Calculated properties

Formula & Case & Method & Remark & Result & measured \\
\hline
ZrO$_{2}$(101) (P4$_{2}$/nmc) deposited on 1L ZrS$_{2}$ & - & r²SCAN+rVV10 & an idealized interface; this method failed its lab check & frozen-ion inverse interfacial capacitance 5.8 m²/F; EOT increase with ions held fixed 2.0 angstrom & - \\
1L-PtTe$_{2}$/1L-ZnPS$_{3}$ & - & HSE06 with r²SCAN's spin-orbit shift & - & theoretical bandgap of ZnPS$_{3}$ 3.430 eV; theoretical bandgap of PtTe$_{2}$ 0.646 eV & - \\
P63/mmc MoS2(0001) on Amm2 BaTiO3(100) & - & r²SCAN+rVV10 with HSE06 band edges & - & valence band offset of MoS$_{2}$ with respect to BaTiO$_{3}$ 1.45 eV; conduction band offset of MoS$_{2}$ with respect to BaTiO$_{3}$ -0.62 eV & - \\
TaB$_{2}$(10$\bar{1}$2) (P6/mmm) deposited on Y$_{3}$TaO$_{7}$(110) (C222$_{1}$) & - & r²SCAN+rVV10 & - & minimum interfacial distance 1.48 angstrom; interface dipole potential step ΔV 0.78 eV & - \\
Si(111) covered by RhBi$_{2}$ & - & DFT-r2SCAN & - & specific interface energy γ$_{i}$ -0.03 J/m² & - \\
Ir(111)/rutile-type SiO$_{2}$(100) & - & r²SCAN+rVV10 with HSE06 band edges & - & n-type barrier height 3.27 eV & - \\
ZnSe$_{1-x}$Te$_{x}$ (x = 0.25)/ZnSe heterojunction, coherently strained to (001)-oriented ZnSe & - & HSE06 + spin-orbit coupling & - & conduction band offset of ZnSe with respect to ZnSe$_{0.75}$Te$_{0.25}$ -0.071 eV; valence band offset of ZnSe$_{0.75}$Te$_{0.25}$ with respect to ZnSe 0.463 eV; theoretical bandgap of ZnSe$_{0.75}$Te$_{0.25}$ 1.931 eV; theoretical bandgap of ZnSe 2.323 eV & - \\
Nb$_{3}$Sn(111) (Pm$\bar{3}$n) deposited on CaAgAs(10$\bar{1}$0) (P$\bar{6}$2m) & - & r²SCAN+rVV10 & - & minimum interfacial distance 2.69 angstrom; interface dipole potential step ΔV 0.10 eV & - \\
CaSn3 on SiGe(110) & - & DFT-r2SCAN & - & specific interface energy γ$_{i}$ 0.51 J/m² & - \\
GaN–SiSnO$_{4}$ interface & - & DFT-r2SCAN & a learned potential made the glass & ρ (insulator) 3.737 g/cm^3; high-frequency dielectric constant of the insulator 2.690 & - \\
crystalline WZr on ZrO$_{2}$, interfacial oxygen 2 nm⁻² & - & DFT-r2SCAN & a learned potential made the glass & vacuum WF of the gate electrode with the dielectric removed 4.129 eV; unrelaxed W$_{ad}$ 4.139 J/m² & - \\
Co$_{3}$Sr on Al$_{2}$O$_{3}$ & - & r²SCAN with HSE06 band edges & a learned potential made the glass; doubtful & p-type barrier height 5.097 eV & - \\
LaMg(100) (Pm$\bar{3}$m) deposited on HfO$_{2}$(111) (P2$_{1}$/c) & - & r²SCAN+rVV10 & - & minimum interfacial distance 2.27 angstrom; interface dipole potential step ΔV -0.85 eV & - \\
ZrZn on GaN(000-1) & - & r²SCAN with HSE06 band edges & this method failed its lab check & n-type barrier height 0.58 eV; p-type barrier height 2.57 eV & - \\
GaN–Al$_{0.6}$Y$_{0.4}$O$_{1.5}$ interface & - & r²SCAN with hybrid band edges & a learned potential made the glass; this method failed a lab check: barrier for electrons & conduction band offset (CBO, Al$_{0.6}$Y$_{0.4}$O$_{1.5}$ minus GaN) 2.045 eV & - \\
Pnma SrZrO3(010) on Fd-3m Ge(100) & - & r²SCAN+rVV10 & - & reversible work per unit area to separate the interface into two free surfaces 1.17 J/m²; minimum distance across the interface 1.86 angstrom; interfacial dipole shift -1.05 eV & - \\
6H-SiC(0001) covered by ScIr$_{2}$ & - & DFT-r2SCAN & - & specific interface energy γ$_{i}$ 0.77 J/m² & - \\
HfS$_{2}$(0001) (P$\bar{3}$m1) deposited on Na$_{2}$S(111) (Fm$\bar{3}$m) & - & r²SCAN+rVV10 & - & work per unit area to separate the interface into two free surfaces 0.32 J/m²; minimum interfacial distance 2.79 angstrom; interface dipole potential step ΔV 1.42 eV & - \\
LaRh(010) (Cmcm) deposited on Si$_{3}$Ge(112) (P$\bar{4}$m2) [diamond structure (110)] & - & r²SCAN+rVV10 & - & minimum interfacial distance 2.29 angstrom; interface dipole potential step ΔV -2.08 eV & - \\
1L MoTe$_{2}$–Nb$_{0.6}$Si$_{0.4}$O$_{2.3}$ interface & - & dielectric-dependent PBE0 & a learned potential made the glass; this method failed its lab check & theoretical insulator band gap 6.138 eV & - \\
P63mc AlN(11-20) on Fd-3m Si(110) & - & DFT-HSE06 & this method missed its lab check & valence band offset of AlN with respect to Si -2.67 eV; conduction band offset of AlN with respect to Si 1.84 eV & the interface of Si with AlN: valence band offset 2.8 eV (in size, film, XPS), conduction band offset 2.3 eV (AlN's edge is the higher, film, evaluated from XPS band alignment) \\
ScRh$_{3}$(100) (Pm$\bar{3}$m) deposited on NdN(100) (Fm$\bar{3}$m) & - & r²SCAN+rVV10 & - & minimum interfacial distance 2.09 angstrom; interface dipole potential step ΔV 1.97 eV & - \\
ZrSi$_{2}$(021) (Cmcm) deposited on SrTl(110) (Pm$\bar{3}$m) & - & r²SCAN+rVV10 & - & work per unit area to separate the interface into two free surfaces 1.63 J/m²; minimum interfacial distance 2.60 angstrom; contact potential difference 1.76 eV & - \\
Ti$_{5}$Si$_{3}$(10$\bar{1}$1)/Si(001) contact with Bi dopant atoms on interfacial Si sites & impurity sheet density 1.69×10¹⁴ cm⁻² & DFT-HSE06 & another sort of site lies lower; a lone dopant may differ; an idealized interface; the same calculation in r2SCAN failed its lab check & Schottky barrier height for electrons 0.26 eV; hole barrier height 0.89 eV & - \\